Computed values

Within Meep, on r2SCAN, triclinic Mn5ZnGa4 (P-1) (gap: HSE06, wavelength: 193, period: 100, width: 30, height: 150) is found to have a wire-grid polarizer extinction ratio at 193 nm of 20.3 dB and a pass-axis transmittance of the wire grid at 193 nm of 33 %.
Within Meep, on r2SCAN, monoclinic MgAg3Ga (P21/c) is found to have a wire-grid polarizer extinction ratio at 193 nm of 4.5 dB and a pass-axis transmittance of the wire grid at 193 nm of 18 %.
Within Meep, on r2SCAN with the gap of HSE06, rhombohedral AlGeTe3 (R-3) is found to have a wire-grid polarizer extinction ratio at 193 nm of 22.1 dB and a pass-axis transmittance of the wire grid at 193 nm of 34 %.
Within Meep, on r2SCAN with the gap of HSE06, orthorhombic SrGa2B2O7 (Cmcm) is found to have a wire-grid polarizer extinction ratio at 193 nm of 1.6 dB and a pass-axis transmittance of the wire grid at 193 nm of 87 %.
ScSbTe (Pnma) was studied in Meep, on r2SCAN+rVV10 with the gap of HSE06, where its wire-grid polarizer extinction ratio at 193 nm equals 15.7 dB and its pass-axis transmittance of the wire grid at 193 nm equals 30 %.
Within Meep, on r2SCAN with the gap of HSE06, fluorite CdF2 (Fm-3m) is found to have a wire-grid polarizer extinction ratio at 193 nm of 2.8 dB and a pass-axis transmittance of the wire grid at 193 nm of 80 %.
Within Meep, on r2SCAN, CoRu2S4 (R3m) is found to have a wire-grid polarizer extinction ratio at 193 nm of 25.6 dB and a pass-axis transmittance of the wire grid at 193 nm of 28 %.
Within Meep, on r2SCAN with the gap of HSE06, monoclinic ZnRuO4 (P2/c) is found to have a wire-grid polarizer extinction ratio at 193 nm of 50.2 dB and a pass-axis transmittance of the wire grid at 193 nm of 28 %.
Na2GeO3 (Cmc21) was studied in Meep, on r2SCAN with the gap of HSE06, where its wire-grid polarizer extinction ratio at 193 nm equals 5.8 dB and its pass-axis transmittance of the wire grid at 193 nm equals 66 %.
Na2AuBi (Cmcm) was studied in Meep, on r2SCAN with the gap of HSE06, where its wire-grid polarizer extinction ratio at 193 nm equals 10.3 dB and its pass-axis transmittance of the wire grid at 193 nm equals 23 %.
Within Meep, on r2SCAN+rVV10, tetragonal GaSnSb (I4mm) (gap: HSE06, wavelength: 193, period: 100, width: 30, height: 300) is found to have a wire-grid polarizer extinction ratio at 193 nm of 12.2 dB and a pass-axis transmittance of the wire grid at 193 nm of 20 %.
Within Meep, on r2SCAN, orthorhombic BaMnS2 (Pnma) (gap: own, wavelength: 193, period: 100, width: 30, height: 150) is found to have a wire-grid polarizer extinction ratio at 193 nm of 36.9 dB and a pass-axis transmittance of the wire grid at 193 nm of 27 %.
Y2Mo3O12 (Pba2) was studied in Meep, on r2SCAN with the gap of HSE06, where its wire-grid polarizer extinction ratio at 193 nm equals 37.5 dB and its pass-axis transmittance of the wire grid at 193 nm equals 24 %.
pyrite-type PdSb2 was studied in Meep, on r2SCAN, where its wire-grid polarizer extinction ratio at 193 nm equals 15.1 dB and its pass-axis transmittance of the wire grid at 193 nm equals 27 %.
Within Meep, on r2SCAN with the gap of HSE06, triclinic Cu3Nb2O8 (P-1) is found to have a wire-grid polarizer extinction ratio at 193 nm of 37.7 dB and a pass-axis transmittance of the wire grid at 193 nm of 21 %.
monoclinic SbTeS3 (P21/m) was studied in Meep, on r2SCAN+rVV10, where its wire-grid polarizer extinction ratio at 193 nm equals 14.6 dB and its pass-axis transmittance of the wire grid at 193 nm equals 26 %.